Calculated properties

trisilylamine adsorbed on α-cristobalite SiO2(101) with 4.9 single silanols per nm², molecular adsorption, coverage 0.61 nm⁻² by r2SCAN+rVV10 → minimum nonbonded H(ads)···H(surf) distance 1.88 angstrom, largest Δr(Si–H) upon adsorption 0.011 angstrom
SiMe4 adsorbed on Ge(100)-(2×1), with one H on each dimer atom, coverage 0.78 per nm², intact by r2SCAN+rVV10 → minimum nonbonded H(ads)···H(surf) distance 2.34 angstrom
H2O2 on 2×1-reconstructed Si0.5Ge0.5(100) with both atoms of each dimer capped by one H, molecular adsorption, coverage 0.82 nm⁻² by r2SCAN+rVV10 (remark: one random arrangement of the alloy; at best metastable, as a reacted form is lower in r2SCAN+rVV10) → minimum nonbonded H(ads)···H(surf) distance 1.84 angstrom, largest Δr(O–H) upon adsorption 0.006 angstrom, largest change in O–O bond distance upon adsorption -0.001 angstrom
SiH3(NiPr2) on Si(111) terminated by one CH3 group per surface Si atom, molecular adsorption, coverage 0.87 nm⁻² by r2SCAN+rVV10 → minimum nonbonded H(ads)···H(surf) distance 2.26 angstrom